[transition-state theory on HSE06-D3(BJ)//r2SCAN+rVV10] amorphous HfO₂ surface with an OH density of 6.7 nm⁻², reaction [C5H7O2]* + Hf(MeCp)2Me2 → Me* + [C5H7O2]Hf(MeCp)2Me* (Hf(MeCp)2Me2 = dimethylbis(methylcyclopentadienyl)hafnium) at a full inhibitor layer of acetylacetone (enol) (bound by Hacac + OH* → C5H7O2* + H2O; 3.3 per nm²), less one molecule per cell,, supercell area 1.19 nm², p_gas = 10 Pa (remark: not checked against measurements; an unconfirmed saddle; one patch of a glass that a learned potential made; the product can fall back, so it assumes a further step that takes 1 s; with estimated vibrations): log10 of the net turnover frequency in s⁻¹ at 150 °C, neglecting competing reactions = -21.5, log10 of the net turnover frequency in s⁻¹ at 250 °C, neglecting competing reactions = -20.5, log10 of the net turnover frequency in s⁻¹ at 350 °C, neglecting competing reactions = -19.8
[optB88-vdW//r2SCAN+rVV10] Mo(110) surface covered by half a monolayer of oxygen on triply coordinated sites in a (2×1) pattern, bis(ethylcyclopentadienyl)ruthenium adsorbed on a full inhibitor layer of aniline (bound by aniline → C6H6N* + ½ H2; 3.9 per nm²), 1.82 nm² of surface per supercell (remark: not checked against measurements): E_ads of the molecule (negative = bound) = -0.86 eV
[RPBE//r2SCAN+rVV10] bare Pt(111) surface, reaction Ru(cymene)(chd) → Ru(chd)* + cymene* (Ru(cymene)(chd) = (1,3-cyclohexadiene)(p-cymene)ruthenium), 1.07 nm² of surface per supercell (remark: r2SCAN+rVV10 missed its lab check on barriers; from a constrained structure, not a true saddle; its electronic state is in doubt): E_TS − E(separated reactants) = 1.02 eV
[transition-state theory on HSE06-D3(BJ)//r2SCAN+rVV10] Si(100)(2×1) saturated with one NH₂/H pair per dimer (all NH₂ on one side of the row), tetrakis(dimethylamido)hafnium adsorbed on a full inhibitor layer of butanethiol (bound by BuSH + NH2* → C4H9S* + NH3; 3.4 per nm²), less one molecule per cell,, 1.18 nm² of surface per supercell (remark: not checked against measurements; with estimated vibrations): activation energy for molecular desorption from the Arrhenius equation at 250 °C = 0.75 eV, log10(k_des/s⁻¹) for molecular desorption at 150 °C = 10.1, log10(k_des/s⁻¹) for molecular desorption at 250 °C = 11.8, log10(k_des/s⁻¹) for molecular desorption at 350 °C = 13.0
[transition-state theory on rev-vdW-DF2//r2SCAN+rVV10] bare cubic TaN(100), distorted, MoCl5 adsorbed on a full inhibitor layer of bis(dimethylamino)dimethylsilane (bound by SiMe2(NMe2)2 → SiC4H12N* + C2H6N*; 1.3 per nm²), supercell area 1.54 nm², p_gas = 10 Pa (remark: not checked against measurements; its electronic state is in doubt; the ideal slab's distortion is peculiar to this cell; with estimated vibrations): log10(θ) at adsorption-desorption equilibrium for the intact molecule, 400 °C, reactions ignored = 0.0
[transition-state theory on r2SCAN+rVV10] α-cristobalite SiO₂(101) with a surface NH₂ density of 4.9 nm⁻², reaction Mo(CO)6 → MoC6O6(NH2)* (in which the surface's Si-N bond parts, with what it took from the surface in brackets), supercell area 1.63 nm², p_gas = 10 Pa (remark: this method missed its lab check on sticking probabilities; the slab has a lower form; the surface is metastable, as it has a lower form; with estimated vibrations): lg(A/s⁻¹) for the forward reaction of the adsorbed reactant, T = 250 °C = 12.7, log10 k_fwd (k_fwd in s⁻¹, adsorbed reactant) at 250 °C = -1.9
[RPBE//r2SCAN+rVV10] clean C54-TiSi₂(001), reaction C6H6N* + H2 → aniline + H* at a full inhibitor layer of aniline (bound by aniline → C6H6N* + H*; 4.5 per nm²), 1.57 nm² of surface per supercell (remark: r2SCAN+rVV10 missed its lab check on layers' densities and losses; other bonds change too; the slab has a lower form): reaction energy to the adsorbed products, relative to the separated reactants = 0.10 eV, net reaction energy with reactants and products at infinite separation = -0.06 eV, by-product desorption energy = -0.16 eV
[r2SCAN+rVV10] bare Ru(0001) surface, reaction [C6H6N]* + Si(OH)(OtBu)3 → OH* + [C6H6N]Si(OtBu)3* (Si(OH)(OtBu)3 = tris(tert-butoxy)(hydroxy)silane) at a full inhibitor layer of aniline (bound by aniline → C6H6N* + ½ H2; 1.9 per nm²), 1.57 nm² of surface per supercell (remark: not checked against measurements): reaction energy to the adsorbed products, relative to the separated reactants = -0.75 eV
[rev-vdW-DF2//r2SCAN+rVV10] bare Cu(111), reaction Ru(tmm)(CO)3 → Ru(tmm)(CO)2* + CO* (Ru(tmm)(CO)3 = tricarbonyl(trimethylenemethane)ruthenium) at a full inhibitor layer of butyltrihydroxysilane (bound by Si(nBu)(OH)3 → SiC4H11O3* + ½ H2; 5.4 per nm²), 1.48 nm² cell (remark: not checked against measurements; a surface atom is drawn up, over an unknown barrier; from a constrained structure, not a true saddle; its electronic state is in doubt; the reference layer relaxed to a lower form): E_TS − E(separated reactants) = 3.46 eV, E_a from the adsorbed state = 3.69 eV, TS energy on the inhibited surface relative to that on the uninhibited surface, each at its best site = 3.51 eV
[transition-state theory on r2SCAN+rVV10] TiN(111), with a full layer of O in the places of the next N, and H on one O in three, carrying the product of Ru(chd)(CO)3 → Ru(chd)(CO)2* + CO, reaction Ru(chd)(CO)2* + H2 → RuH(CO)2(chd·H)* (and then RuC8H10O2 leaves to the gas), supercell area 0.93 nm², p_gas = 10 Pa (remark: not checked against measurements; a higher saddle may lie on the way; an unconfirmed saddle; from a constrained structure, not a true saddle): lg(A/s⁻¹) for the forward reaction of the adsorbed reactant, T = 250 °C = 11.9, log10 k_fwd (k_fwd in s⁻¹, adsorbed reactant) at 250 °C = 6.3
[transition-state theory on r2SCAN+rVV10] β-Si3N4(0001) with 6.0 OH and 6.0 NH per nm², carrying the product of O-H* + Ru(cymene)(chd) → O-Ru(cymene)(chd·H)*, H2 adsorbed, 1.50 nm² of surface per supercell (remark: not checked against measurements; the slab has a lower form): log10(k_des/s⁻¹) for molecular desorption at 450 °C = 13.2
[transition-state theory on rev-vdW-DF2//r2SCAN+rVV10] bare Ir(111) surface, MoF6 adsorbed, supercell area 1.02 nm², p_gas = 10 Pa (remark: this method missed its lab check on desorption; the adsorbed molecule has a nearly broken bond): log10(θ) at adsorption-desorption equilibrium for the intact molecule, 250 °C, reactions ignored = -10.7
[optB88-vdW//r2SCAN+rVV10] amorphous Al₂O₃ surface with an OH density of 7.2 nm⁻², reaction O-H* + MoO2Cl2 → O-MoO2Cl* + HCl at a full inhibitor layer of pinacolborane (bound by HBpin + H* → BC6H12O2* + H2; 2.7 per nm²), 1.11 nm² of surface per supercell (remark: not checked against measurements; one patch of a glass that a learned potential made; the slab has a lower form): reaction energy to the adsorbed products, relative to the separated reactants = -0.03 eV, net reaction energy with reactants and products at infinite separation = 0.09 eV
[r2SCAN+rVV10] bare W(110) surface, reaction C7H18NSi* → CH2* + C6H16NSi* at a full inhibitor layer of (diethylamino)trimethylsilane (bound by SiMe3(NEt2) → SiC7H18N* + ½ H2; 2.0 per nm²), 1.48 nm² of surface per supercell (remark: this method missed its lab check on layers' densities and losses; the products may lie far above their lowest places): energy of reaction to the adsorbed products = -0.51 eV
[r2SCAN+rVV10] AlN(0001), with NH2 on three in four of the top Al atoms and NH3 on the rest, carrying the product of N-H* + MoO2Br2 → N-MoO2Br* + HBr, reaction MoO2Br* + H2 → MoHOBr(OH)*, 1.00 nm² cell (remark: not checked against measurements; the adsorbed and transition states count from slightly different forms of the surface; the polar slab has an unscreened field; the precursor's own reaction is doubtful; the reference surface relaxed to a lower form): E_a from the adsorbed state = 1.53 eV
[rev-vdW-DF2//r2SCAN+rVV10] amorphous MoO₃ surface bearing 4.1 OH groups per square nanometer, a model of the native oxide on Mo metal, reaction [C5H4N]H* + Ru(EtCp)2 → [C5H4N]Ru(EtCp)* + EtCpH (Ru(EtCp)2 = bis(ethylcyclopentadienyl)ruthenium) at a full inhibitor layer of pyridine (bound by pyridine → C5H4N* + H*; 2.0 per nm²), 1.46 nm² of surface per supercell (remark: not checked against measurements; a structure isn't fully relaxed; one patch of a glass that a learned potential made): reaction energy to the adsorbed products, relative to the separated reactants = 0.50 eV